First-principles data

crystal	space group	system	theory	remark	result
SiMe3(NMe2) adsorbed on α-cristobalite SiO2(101) with 4.9 F per nm²	-	molecular adsorption, coverage 0.61 nm⁻²	CCSD(T)-corrected RPA+rSE//r²SCAN+rVV10	not checked against measurements; the cluster correction is less sure than usual	E$_{ads}$ (negative for stable adsorption) -0.43 eV
sublimation 1/2 Rh2(C8H10F3N2)4(s) → RhC16F6H20N4(g) (C8H10F3N2 has SMILES CC(C)(C)c1cc(C(F)(F)F)[n-]n1)	-	molecular crystal in I41/a with Z = 2 in the primitive cell, ordered approximant of a disordered structure	r²SCAN-D4//rev-vdW-DF2	the same calculation in rev-vdW-DF2 missed its lab check on differences between like compounds	static sublimation energy without vibrational contributions 345.6 kJ/mol; Δ$_{sub}$H at 298 K (approximated by static Δ$_{sub}$E − 2RT) 340.7 kJ/mol
aqueous reaction of water with the SiCN model cluster Si(CH$_{3}$)(OH)$_{2}$-NHSiH$_{3}$ that breaks the Si–N bond	-	alt. to lowest path found, associative mechanism, pure H₂O, 3 additional explicit H₂O	LC-ωPBE-D3(BJ)/SMD//B3LYP-D4	this method missed its lab check; ωB97M-V's Si-N barriers are far below those from measured etch rates	largest free energy barrier at 25 °C measured from the reactants or any preceding minimum 103.3 kJ/mol
3-atom Ni cluster on hydroxylated α-Al$_{2}$O$_{3}$(0001), with 15.3 bridging OH per nm²	-	energetically preferred flat adsorption geometry	r²SCAN+rVV10	the flat form isn't level	shortest intracluster Ni–Ni distance 2.22 Å; d$_{min}$ to surface O 1.97 Å; Bader net charge on the supported cluster (positive = electron-deficient) 0.01 e; cluster net spin magnetic moment from Hirshfeld analysis 4.0 μB; energy to detach the cluster from the support with its shape held frozen (positive if bound) 2.40 eV
MeSH adsorbed on Ir(111), with a quarter layer of O in fcc hollows (2×2)	-	molecular adsorption, coverage 0.98 nm⁻²	RPBE	not checked against measurements	E$_{ads}$ (negative for stable adsorption) -0.77 eV
Mo growth on Mo(110) by thermal ALD, half-cycle A: MoO$_{2}$F$_{2}$, half-cycle B: Zn(C$_{2}$H$_{5}$)$_{2}$	-	doses: 10 Pa for 2 s then 100 Pa for 10 s, with 5 s purges	a mean-field microkinetic model on optB88-vdW//rev-vdW-DF2 (worse than guessing on published processes)	this model missed its lab check; saturation is unsure, as dense layers rebuild the surface; no growth of Mo, with solid C favoured; that may be false, as this functional puts deposition too far uphill	net Mo growth per cycle at 100 °C 0.00 atoms/nm²; net Mo growth per cycle at 200 °C 0.00 atoms/nm²; net Mo growth per cycle at 300 °C 0.00 atoms/nm²
chlorinated m-HfO$_{2}$($\bar{1}$11) with Cl coverages of 2.3 nm⁻² terminal and 6.9 nm⁻² bridging	-	etch step *HfCl2 + *O + HF(g) + HF(g) → *HfCl2-F + *O-H + HF(g) (HF splitting its H-F bond over HfCl2 and O, with a second HF as the proton's relay), at a site where one Hf atom starts bonded to O at 1.98, O at 2.03, O at 2.06, O at 2.17, O at 2.31, Cl at 2.42, Cl at 2.73 Å, 1.31 nm² cell	RPBE//r²SCAN+rVV10	not checked against measurements; includes the strain of a crowded layer	coadsorption energy of the two molecules before reaction (negative = bound) -0.24 eV; overall reaction energy, separated reactants to separated products 1.42 eV; reaction energy ΔE = E(separated products) − E(separated reactants), best site found -0.27 eV; energy of the adsorbed products relative to the separated reactants, before desorption 1.20 eV
the gas-phase dissociative ionization e⁻ + MoF4(NH2) → MoF3(NH2) + F⁺ + 2 e⁻	-	-	ωB97M-V//ωB97X-D3(BJ)	not checked against measurements	thermochemical onset at 0 K 21.97 eV
gas-phase dissociative electron attachment e⁻ + 4-FC6H4NH2 → C6H6N (SMILES Nc1cc[c]cc1) + F⁻	-	parent molecule: 4-fluoroaniline	CCSD(T)//ωB97X-D3(BJ)	not checked against measurements	thermochemical onset at 0 K 2.05 eV
isolated Se⁰–Re⁰ atom pair	-	state: lowest found, energy reference: free atoms	scalar-relativistic MP2	not checked against measurements; lacks spin-orbit coupling, which matters here	two-body interaction energy at 1 Å separation 200.4 eV; two-body interaction energy at 1.1 Å separation 126.8 eV; two-body interaction energy at 1.2 Å separation 80.45 eV; two-body interaction energy at 1.3 Å separation 50.83 eV; two-body interaction energy at 1.4 Å separation 30.85 eV; two-body interaction energy at 1.5 Å separation 17.93 eV
amorphous InGaZnO$_{4}$ (a-InGaZnO$_{4}$)	-	H atom (neighbours Zn at 1.66 Å (which has 3 O), In at 2.00 Å (4 O); nearest O at 2.69 and 2.78 Å) at an O vacancy holding one H (charge +1; as H on metal; the missing O was bonded to 3 In and 1 Zn; nearest metals Zn at 1.8 Å, In at 2.1 Å, In at 2.4 Å, In at 2.5 Å and Ga at 3.6 Å)	HSE06 on r²SCAN geometries	such values missed their lab check, which had only other elements; a learned potential made the glass	²H QCC (C_Q) 0.073 MHz; η (EFG) 0.06
gas-phase reaction e + Co(CO)$_{3}$ → CO⁺ + Co(CO)$_{2}$ + 2e	-	-	B2GP-PLYP-D3(BJ)//ωB97X-D3(BJ)	not checked against measurements; the double hybrid and the other functionals disagree; spin-contaminated	thermochemical onset at 0 K 14.34 eV
interstitial H near the amorphous-SiO$_{2}$-on-amorphous-InGaZnO$_{4}$ interface (model 2)	-	on the a-InGaZnO$_{4}$ side, 5.0 Å from interface 1, bonds: 1 O at charge +1, 2 In at charge -1	HSE06	one site in one model; shallow levels aren't counted	stable defect charge from VBM to CBM of amorphous InGaZnO$_{4}$ 1 e
gas-phase reaction ScCp2(SiMe3) → ScCp2 + SiMe3	-	-	a collision-limit estimate on ωB97M-V//PBE0-D3(BJ)	not checked against measurements	upper bound on log10(k∞/s⁻¹) at 200 °C -4.7; upper bound on log10(k∞/s⁻¹) at 300 °C -0.5; upper bound on log10(k∞/s⁻¹) at 400 °C 2.5
gaseous La(iPr-fmd)	-	name: (N,N'-diisopropylformamidinato)lanthanum	binary-encounter-Bethe (BEB) theory on Hartree-Fock orbitals with an ωB97M-V threshold	not checked against measurements; Hartree-Fock's electronic state may differ from DFT's; a ground state's spin is unsure	electron-impact total ionization cross section (TICS) at 50 eV 28.5 Å²; electron-impact total ionization cross section (TICS) at 70 eV 29.1 Å²; electron-impact total ionization cross section (TICS) at 100 eV 27.6 Å²; electron-impact total ionization cross section (TICS) at 200 eV 21.4 Å²; electron-impact total ionization cross section (TICS) at 500 eV 12.3 Å²; electron-impact total ionization cross section (TICS) at 1000 eV 7.43 Å²
titanium disilicide	Cmcm	oxygen at an interstitial site (O$_\text{i}$)	PBEsol	not checked against measurements	formation energy relative to the most stable O site in the extreme Ti-rich limit, where a native defect has zero formation energy 1.09 eV; formation energy relative to the most stable O site in the extreme Si-rich limit, where a native defect has zero formation energy 1.21 eV; formation energy relative to the most stable O site, at the midpoint of the chemical potential range 0.46 eV
polar orthorhombic (Pca21) ZrO$_{2}$ with Sc on 6.25% of the cation sites and compensating vacancies on 1.56% of the O sites	-	coherent with the (111) plane of the polar phase at +3% biaxial strain, in its own most stable orientation, one SQS supercell (Zr$_{30}$Sc$_{2}$O$_{63}$)	PBEsol	not checked against measurements; the polar phase is strongly distorted; the best-oriented polar phase is strongly distorted	energy referenced to the polar Pca21 film 0.0 meV per formula unit
Al(hfac)(CH3)2 adsorbed on Cu(111)	-	hfac: hexafluoroacetylacetonate	rev-vdW-DF2	this method missed its lab check on binding energies	harmonic ΔG$_{ads}$ at 200 °C, 10 Pa 0.76 eV; harmonic ΔG$_{ads}$ at 300 °C, 10 Pa 1.03 eV; harmonic ΔG$_{ads}$ at 400 °C, 10 Pa 1.30 eV
rutile titania	P4$_{2}$/mnm	tungsten incorporated on the titanium sublattice (W$_\text{Ti}$), charge +1, spin 1/2, about D2h symmetry, nucleus: Ti with 6 O at 1.94 to 2.00 Å, 3.6 Å from the atom with the most spin, mean of 4 alike	PBEsol on HSE06 geometries	hardly checked against measurements for such a metal	isotropic part of the ⁴⁷Ti hyperfine tensor -3.33 MHz; ⁴⁷Ti anisotropic hyperfine coupling b (A∥ = a + 2b) -0.54 MHz
vacant O site near the interface of (001)-oriented monoclinic HfO$_{2}$ on amorphous SiO$_{2}$	-	d = 4.8 Å from interface 1 into a-SiO$_{2}$, local coordination 2 × Si	HISS	one site in one model; a metastable level in HSE06; the same calculation in HSE06 missed its lab check	CTL (+2/+1) relative to the m-HfO$_{2}$ VBM 2.44 eV; CTL (+1/0) relative to the m-HfO$_{2}$ VBM 1.74 eV
charge-compensated Nd-doped tetragonal HfO$_{2}$ (P42/nmc) with Nd on 6.25% of cation sites and vacancies on 1.56% of O sites	-	coherent with the (111) plane of the polar phase at 0% biaxial strain, in its own most stable orientation, one SQS supercell (Hf$_{30}$Nd$_{2}$O$_{63}$)	LDA	not checked against measurements; the tetragonal cell is distorted, and is tetragonal only on average	short lattice constant of the pseudocubic cell 5.057 Å; middle pseudocubic lattice parameter 5.058 Å; longest pseudocubic lattice constant 5.105 Å
bare cobalt(0001)	-	reaction C4H9S* → C4H8 + SH* at a full inhibitor layer of butanethiol (bound by BuSH → C4H9S* + ½ H2; 6.1 per nm²), cell footprint 1.47 nm²	optB88-vdW//r²SCAN+rVV10	r2SCAN+rVV10 missed its lab check on layers' densities and losses	ΔE$_{rxn}$ to the adsorbed products 0.89 eV; ΔE$_{rxn}$ (separated products) 1.51 eV; product desorption energy 0.62 eV
a free-standing (001) film of 6 cation layers cut from polar orthorhombic (Pca21) ZrO2	-	polar axis c, with 1 × (OH⁻ added on the positive face and H⁺ added on the negative face) per 27 Å² cell	PBEsol on r²SCAN+rVV10 geometries	not checked against measurements	specific surface energy (mean of both faces, relative to the crystal and free H2O at 0 K) 1.15 J m⁻²; energy with respect to the bulk monoclinic (P21/c) phase and isolated H$_{2}$O at 0 K 371.4 meV per cation; energy of the uncleaved crystal above the bulk monoclinic phase (space group P21/c) 52.3 meV per cation
Mo/Si-terminated tetragonal MoSi$_{2}$(110) with one Mo atom at 2.3 Å depth replaced by P	-	off-site relaxation of P	rev-vdW-DF2	this method missed its lab check on pure metals; metastable, as a structure with a displaced host atom lies lower	substitution energy of P for Mo (P referenced to gas-phase PH$_{3}$ minus 3/2 H$_{2}$, Mo to solid Mo) 3.08 eV; segregation energy ΔE$_{seg}$ referenced to a like site 4.6 Å beneath the surface (negative values favour this site) -1.07 eV